First-principles data

* cubic Co (space group No. 225), N interstitial, 108-site supercell: r2SCAN (remark: not checked against measurements; r2SCAN overstates cobalt's moment) site preference ΔE = E(off-center N in V_Co) − E(this configuration), with any replaced atom referenced to the bulk 1.12 eV